First-principles data

EAM (force field) gives the Co-Au compound CoAu3 (R-3m, no. 166) (remark: without LO-TO splitting) an ω_max(Γ) of 214 1/cm.

PET-OMat-S (machine-learned potential) predicts that the tungsten vanadium carbide WVC2 (P-6, no. 174) has a lowest ω_opt(Γ) (< 0 if imaginary) of 172.6 1/cm.

PET-OMAD-S (machine-learned potential) predicts that ZrPtSn (F-43m) has a volume of 21.2 Å³ per atom.

PBEsol+D3(BJ) gives BeMg3S3Te (R3m, no. 160) (remark: doubtful) a hole effective mass mh* harmonically averaged over directions of 0.664 m₀.

HSE06 gives HfFeIrIn (F-43m) (remark: doubtful) a computed Eg^dir of 0.837 eV.

PBEsol gives the barium cerium selenide BaCe2Se3 (P-3m1, no. 164) a volume of 27.9 Å³ per atom.

PBEsol predicts that CGeSi2 (P-4m2, no. 115) has an E_form of 0.24 eV per atom.

HSE06 gives AsGaIn3P3 (Pm, no. 6) a unit cell dimension a of 5.844 Å, a lattice parameter b of 4.123 Å, a c of 8.277 Å, a mass density of 4.846 g/cm³, an average nearest-neighbour interatomic distance of 2.478 Å and a conventional unit-cell parameter β of 90.07 deg.

HSE06 predicts that PPt4Si (R-3m, no. 166) has a volume of 15.3 Å³ per atom.

r2SCAN predicts that the barium magnesium arsenide BaMg2As2 (I4/mmm, no. 139) has a lowest ω_opt(Γ) (< 0 if imaginary) of 50.04 1/cm, an orientation-averaged phonon thermal conductivity at 300 K of 3.118 W/mK, a basal-plane (⊥ c) lattice thermal conductivity at T = 300 K of 3.877 W/mK and an isotropic average of the lattice thermal conductivity tensor at 300 K in the absence of isotopic disorder of 3.280 W/mK.

r2SCAN predicts that MoPd4 (R-3m) (-1.5% biaxial strain in the (0001) plane) (remark: without LO-TO splitting) has an ω_max(Γ) of 239 1/cm.

PET-OMAD-S (machine-learned potential) predicts that the yttrium scandium indium nitride Y2ScInN4 (R3m, no. 160) has an elastic stiffness constant C44 of 86.76 GPa, a ν_VRH of 0.258, a longitudinal acoustic velocity (polycrystalline average) of 6.999 km s⁻¹, a transverse acoustic velocity vT in polycrystalline form of 3.995 km s⁻¹ and a Debye temperature ΘD from the average sound velocity of 561.5 K.